Simulation summary

Within BLYP, Sn₄Cu₂Ni in #12 is found to have a density of states within about 0.4 eV of the Fermi level of 0.397 states/eV per atom.

Hf4Bi3Sb5 in Fmm2 was studied in HSE12s+SOC, where its volume equals 25.0 Å³ per atom.

ordered Sn₀.₇₅Ge₀.₂₅Te₀.₆₂₅Se₀.₃₇₅ in #71 was studied in PET-OMAD-S (machine-learned potential) (remark: doubtful: the cell and its end members may not have kept one structure), where its energy of mixing from Sn3GeTe4 and Sn3GeSe4 in the P4/mmm structure equals 12.29 meV/atom.

A (110) film of BaVS3 (about 11 Å thick, with Te for the outermost S) was studied in vdW-DF-cx, where its work function equals 4.00 eV.

ordered Sr₀.₅Ca₀.₅AgAs in #164 was studied in PET-OMAD-S (machine-learned potential), where its shear modulus (Hill average) equals 31.01 GPa, its Young's modulus (Hill average) equals 78.32 GPa, its elastic constant C11 equals 132.3 GPa, its elastic constant C12 equals 52.06 GPa, its elastic constant C13 equals 31.66 GPa and its elastic constant C33 equals 55.70 GPa.

Bi₂S₂Se in #71 was studied in r²SCAN, where its elastic Debye temperature equals 148.3 K.

Ga₂AgSc₂ (010) in #12 (8.5 Å film) was studied in HSE06 (remark: doubtful: it includes the strain energy of another functional's geometry), where its surface energy equals 1.48 J/m².

ordered Ba₀.₅Sr₀.₂₅Ca₀.₂₅TiO₃ in #107 was studied in SevenNet-0 (machine-learned potential) (remark: doubtful: the cell and its end members may not have kept one structure), where its energy of mixing from BaSrTi2O6 and BaCaTi2O6 in the P4mm structure equals 0.001 meV/atom.

Within r²SCAN, a neutral Au vacancy in TiPtAuCu in I-4m2 (32-atom cell, from the pure elements) is found to have a formation energy of 1.39 eV.

Within r2SCAN+D3(BJ), BiSbSe₄ in #2 is found to have an electron effective mass of 0.20 electron masses.

The point defect Zn_Sn (site 3 of 3) in BiSn₅Mg₆ in #12 (1 in 10) was studied in HSE06, where its substitution energy equals 0.10 eV.

The neutral point defect Sc_Al in AlScMgO₄ in #74 (28-atom cell, from the pure elements) was studied in PBEsol, where its formation energy equals -1.04 eV.

A vanadium atom occupying a Ga lattice site in delafossite GaCuO₂ (14.3% V) was studied in PBEsol+SOC, where its net spin moment of the cell equals 1.999 μB, its largest spin moment on one atom equals 1.820 μB and its largest orbital moment on one atom, in size equals 0.028 μB.

Within HSEsol, the (110) surface of CsAuC2 in P4/mmm (10.0 Å film) is found to have an electron affinity of 2.44 eV.

Within r²SCAN, Pt₆Y₂P (101̄1) in #166 (14.0 Å film) is found to have a theoretical band gap of 0.00 eV.

PdPtTe₂Se₂ (010) in #14 (13.0 Å film) was studied in TASK, where its theoretical band gap equals 0.00 eV.